ωB97M-V//ωB97X-D3(BJ) gives the gas-phase dissociative electron attachment e⁻ + Ga(NMe2) → Ga + NMe2⁻ (remark: not checked against measurements) a thermochemical reaction threshold ΔE(0 K) of 2.60 eV.